formula, space group, method, K/μ, speed of sound (longitudinal) [km s⁻¹], shear sound velocity [km s⁻¹], Debye-averaged speed of sound [km s⁻¹], θ_Debye [K], theoretical minimum κ_L [W/(m K)]
Ag₂PdPt₃S₈, "P2/m, monoclinic", r²SCAN, 3.06, 4.22, 2.01, 2.27, 251, 0.64